Within r2SCAN+rVV10, the barium promethium protactinium sulfide Ba2PmPaS6 [P2_1/c] is found to have an energy spacing of the two uppermost valence bands of 0.00 eV.

the silver cobalt sulfide AgCoS2 [P6_3/mmc] was studied in r²SCAN, where its energy spacing of the two uppermost valence bands equals 0.00 eV.